DFT results

r²SCAN+rVV10 run on O3 adsorbed on amorphous Si2N2O with 1.7 NH2, 3.4 OH and 3.4 NH per nm², coverage 0.85 per nm², reacted: split into O2 (on Si) and NOH2 (with NH2 from the surface, unbound), 1 O-O bond opened (remark: not checked against measurements; one small patch, and a learned potential made the glass; the surface is metastable, as it has a lower form; other products may be lower) finished: E_ads for reactive adsorption from the gas phase (negative if exothermic) = -1.77 eV